Simulation summary

compound; symmetry; system; method; remark; result
gallium phosphide (GaP); -; nitrogen atom occupying a phosphorus lattice site complexed with a sulfur atom occupying a phosphorus lattice site, charge +1, Cs symmetry, local vibrational mode: the highest of 3; HSE06 at r²SCAN's lattice; -; ω_harm (64-site cell, 1 k-point) 512 cm^-1
(101)-oriented alpha-cristobalite SiO₂ with 4.9 Q3 Si-OH surface sites per nm²; -; "band of the O-H stretch of weakly hydrogen-bonded OH bonded to Hf and Si (mixed with the O-H stretch of hydrogen-bonded OH bonded to Si; one mode per cell) at the reacting site after the step O-HfCl3* + Me2NNH2 → O-HfCl2(NHNMe2)* + HCl (earlier: HfCl4 binds at O-H and loses Cl as HCl), 1.6 nm² per periodic cell"; GGA-PBEsol; "such values missed their lab check in r2SCAN+rVV10; the product may have lower forms"; ω_harm 3549 cm^-1
bare Mo(110); -; "band of the C-O stretch of O bonded to C and two Mo (the lower in wavenumber of 2 such; one mode per cell) at the reacting site after the step CoCp(CO)2 → Co(C5H5)(CO)* + CO*, 1.1 nm² cell"; r²SCAN+rVV10; "such values missed their lab check in r2SCAN+rVV10; the product may have lower forms"; "ω_harm 1118 cm^-1; harmonic frequency of the deuterated isotopologue (D replacing H) 1118 cm^-1"
a-InGaZnO₄ surface at a coverage of 6.9 OH/nm²; -; band of the symmetric N-C stretch of CH3 bonded to N (one mode per cell) at the reacting site before the step O-H* + O-SiMe2(NMe2)* → (O)2SiMe2* + HNMe2 (earlier: SiMe2(NMe2)2 binds at O-H and loses NMe2 as HNMe2), 1.2 nm² per periodic cell; r²SCAN+rVV10; "such values missed their lab check in r2SCAN+rVV10; one small patch, and a learned potential made the glass"; "ω_harm 948 cm^-1; harmonic frequency of the deuterated isotopologue (D replacing H) 827 cm^-1"
bare Ru(0001); -; band of the Ru-C stretch of C bonded to O and Ru (one mode per cell) at the reacting site before the step W(CO)5* → W(CO)4* + CO* (earlier: W(CO)6 dissociates at its bond to CO), 1.0 nm² cell; r²SCAN+rVV10; such values missed their lab check in r2SCAN+rVV10; ω_harm 489 cm^-1
zinc oxide (ZnO); -; indium atom occupying a zinc lattice site complexed with a nitrogen atom occupying an oxygen lattice site, charge 0, C3v symmetry, local vibrational mode: the highest of 2, mainly a stretch of In-N; r²SCAN; its lab check passed, but had no case like this; "harmonic vibrational wavenumber 646 cm^-1; harmonic LVM frequency (defect nitrogen as ¹⁵N instead of ¹⁴N) 627 cm^-1"
wurtzite GaN; P63mc; Sc on Ga's site next to interstitial Be, charge +2, Cs symmetry, local vibrational mode: the 4th highest of 7, mostly of atoms other than the defect's Be, in a phonon gap; r²SCAN; its lab check passed, but had no case like this; harmonic vibrational wavenumber 502 cm^-1
bare Ir(111); -; loss peak (mostly the O-C stretch of CH3 bonded to O) in the infrared difference spectrum (after less before, reacting groups only, field normal to the surface, 20 cm-1 line width) of the step OMe* + H* → MeOH (earlier: MeOH dissociates at a bond to H), 1.0 nm² cell; r²SCAN+rVV10; "such values missed their lab check in r2SCAN+rVV10; the product may have lower forms"; ω_harm 1038 cm^-1
gallium arsenide (GaAs); -; arsenic antisite on the gallium site complexed with a silicon atom occupying a gallium lattice site, charge +1, Cs symmetry, local vibrational mode: the highest of 3, mainly a stretch of As-Si; PBEsol at r²SCAN's lattice; the cell may be too small; ω_harm (64-site cell, 1 k-point) 385 cm^-1
theta-alumina; -; magnesium atom occupying an aluminum lattice site complexed with hydrogen in an interstitial position, charge 0, C1 symmetry, local vibrational mode: the highest of 2, mainly a stretch of O-H; r²SCAN; rough, as the stretch pulls hard on its neighbours; "harmonic vibrational wavenumber 3297 cm^-1; harmonic frequency with the defect's H replaced by D 2400 cm^-1; ω_harm (¹⁶O→¹⁸O, one O at 0.99 Å from defect H) 3286 cm^-1"
(0001)-oriented β-Si₃N₄ with 6.0 NH₂ and 6.0 NH surface species per nm²; -; "band of the rock of CH3 bonded to C (mixed with the skeletal bend at Mo bonded to four N; the 4th highest in wavenumber of 4 such; one mode per cell) at the reacting site after the step N-H* + Mo(NtBu)2(NMe2)2 → N-Mo(NtBu)2(NMe2)* + HNMe2, 1.5 nm² per periodic cell"; r²SCAN+rVV10; "such values missed their lab check in r2SCAN+rVV10; the product may have lower forms; less sure, as it couples to atoms that were held"; "ω_harm 314 cm^-1; harmonic frequency of the deuterated isotopologue (D replacing H) 278 cm^-1"
bare Rh(111); -; "band of the bend of CH bonded to two C and Co (the 2nd highest in wavenumber of 6 such; one mode per cell) at the reacting site after the step CoCp(CO)2 → Co(C5H5)(CO)* + CO*, 1.0 nm² cell"; GGA-PBEsol; "such values missed their lab check in r2SCAN+rVV10; the product may have lower forms"; ω_harm 1220 cm^-1
hexagonal La2O3; P-3m1; Al on La's site next to Al on La's site, charge 0, Ci but nearly C2h symmetry, local vibrational mode: the 3rd highest of 7; HSE06 at r²SCAN's lattice; its lab check passed, but had no case like this; harmonic vibrational wavenumber 714 cm^-1
bare anatase TiO₂(101) surface; -; "band of the Mo-O stretch of O bonded to Mo and two Ti (mixed with the symmetric Mo-O stretch of O bonded to Mo and Ti; one mode per cell) at the reacting site after the step MoO2Cl* → MoO2* + Cl* (earlier: MoO2Cl2 dissociates at its bond to Cl), 1.2 nm² per periodic cell"; r²SCAN+rVV10; "such values missed their lab check in r2SCAN+rVV10; the product may have lower forms; less sure, as it couples to atoms that were held"; ω_harm 710 cm^-1
hydroxylated m-HfO₂(1̄11) surface (OH coverage: 2.3 nm⁻² terminal, 2.3 nm⁻² bridging); -; "gain peak (mostly the O-H stretch of hydrogen-bonded OH bonded to two Hf; the higher in wavenumber of 2 such) in the infrared difference spectrum (after less before, reacting groups only, field normal to the surface, 20 cm-1 line width) of the step O-H* + MoOCl4 → O-MoOCl3* + HCl, 1.3 nm² per periodic cell"; r²SCAN+rVV10; "such values missed their lab check in r2SCAN+rVV10; other bonds also changed, which the equation doesn't show; the product may have lower forms"; ω_harm 3447 cm^-1
cubic yttrium oxide; Ia3̄, cubic; nitrogen atom occupying an oxygen lattice site complexed with a missing yttrium atom, charge +4, C1 symmetry, local vibrational mode: the 5th highest of 6, mostly of atoms other than the defect's N; r²SCAN; its lab check passed, but had no case like this; "harmonic vibrational wavenumber 729 cm^-1; harmonic LVM frequency (defect nitrogen as ¹⁵N instead of ¹⁴N) 727 cm^-1"
4H-SiC(0001) slab with one OH adsorbed on every first-layer Si atom; -; "band of the bend of OH bonded to Si (the higher in wavenumber of 2 such; one mode per cell) at the reacting site before the step O-H* + HfCl4 → O-HfCl3* + HCl, 1.0 nm² per periodic cell"; GGA-PBEsol; an idealized termination; ω_harm 1056 cm^-1
Ge(111), with one H on each top Ge atom; -; band of the bend of GeH bonded to three Ge (10 modes per cell) at the reacting site before the step Ge-H* + Hf(NMe2)4 → Ge-Hf(NMe2)3* + HNMe2, 1.2 nm² cell; GGA-PBEsol; -; intensity-weighted harmonic frequency ΣI_iω_i/ΣI_i 541 cm^-1
H-terminated Si(100)-(2×1) (one H per dimer atom); -; "band of the antisymmetric stretch of H bonded to two B (the lower in wavenumber of 2 such; one mode per cell) at the reacting site after the step Si-H* + B2H6 → Si-B2H5* + H2, 1.2 nm² per periodic cell"; r²SCAN+rVV10; the product may have lower forms; "ω_harm 1626 cm^-1; harmonic frequency of the deuterated isotopologue (D replacing H) 1187 cm^-1"
clean Al(111); -; band of the Al-F stretch of F bonded to two Al (one mode per cell) at the reacting site after the step MoF6 → MoF5* + F*, 1.1 nm² per periodic cell; r²SCAN+rVV10; "such values missed their lab check in r2SCAN+rVV10; the product may have lower forms"; ω_harm 480 cm^-1
diamond(111), with one H on each top C atom; -; "band of the rock of CH3 bonded to N (the 2nd highest in wavenumber of 4 such; 3 modes per cell) at the reacting site after the step C-H* + Hf(NMe2)4 → C-Hf(NMe2)3* + HNMe2, 0.9 nm² cell"; rev-vdW-DF2; the product may have lower forms; intensity-weighted harmonic frequency ΣI_iω_i/ΣI_i 1110 cm^-1
monoclinic ZrO2; P21/c; Mg on Zr's site next to Si on Zr's site, charge -2, C1 symmetry, local vibrational mode: the 2nd highest of 3, mainly a stretch of O-Si; r²SCAN; "its lab check passed, but had no case like this; the structure may be metastable in r2SCAN"; "harmonic vibrational wavenumber 903 cm^-1; harmonic wavenumber for ²⁸Si → ³⁰Si isotopic substitution at the Si atom of the defect 895 cm^-1; ω_harm (¹⁶O→¹⁸O, one O at 1.64 Å from defect Si) 872 cm^-1"
β-Ga2O3; C2/m; Si on Ga's site next to Ti on Ga's site, charge +1, at a 4-fold site of Ga and a 6-fold site of Ga, Cs symmetry, local vibrational mode: the 3rd highest of 4; PBEsol at r²SCAN's lattice; its lab check passed, but had no case like this; harmonic vibrational wavenumber 831 cm^-1